With r²SCAN, we obtain for RbSb(SO4)2 (R32) an absolute value of eQV_zz/h at the antimony nucleus of 47.4 MHz, a highest Sb NQR frequency of 14.2 MHz, a sulfur electric field gradient (Vzz) of -2.87 ×10²¹ V/m², a ηQ(S) of 0.00, an absolute value of eQV_zz/h at the sulfur nucleus of 4.81 MHz and a highest S NQR frequency of 2.41 MHz. Calculations on C28H28N4O2S2 (#2) with r2SCAN+rVV10 yield an absolute value of eQV_zz/h at the sulfur nucleus of 34.2 MHz and a highest S NQR frequency of 18.7 MHz. Calculations on Rb2USCl5 (I4mm) with r2SCAN+U yield an absolute value of eQV_zz/h at the sulfur nucleus of 1.04 MHz and a highest S NQR frequency of 0.519 MHz. Calculations on Tl4TeBr2 (I-42d) with r2SCAN+rVV10 yield an absolute value of eQV_zz/h at the bromine nucleus of 11.9 MHz and a highest Br NQR frequency of 6.08 MHz.